With HSE06, we obtain for C_Si near the SiO2/4H-SiC polar-face interfaces (model 3) (Si-face 4H-SiC (0001) with SiO2, interface 1, site 0.8 Å inside the 4H-SiC bonded to 3 C atoms and 1 O atoms) (remark: one site in one model; one charge is only metastable; this method missed its lab check) a Fermi level above the 4H-SiC VBM at which charge states +1 and 0 have equal formation energy of -0.08 eV, a +1/0 transition level below the CBM of 4H-SiC of 3.22 eV, a (+1/0) charge transition level above the VBM of amorphous SiO2 of 2.43 eV and a (+1/0) charge transition level below the CBM of amorphous SiO2 of 5.04 eV.